Simulation summary

Within GGA-PBEsol, a (0 1 0)-oriented surface of Nb2O5 (Pmmn, orthorhombic) (12.8 Å film) (remark: doubtful: it includes the strain energy of another functional's geometry) is found to have a surface energy of 0.79 J/m².

A (0 0 1)-oriented surface of SnF2 (P41212, tetragonal) (6.4 Å film) was studied in GGA-PBE, where its surface energy equals 0.31 J/m².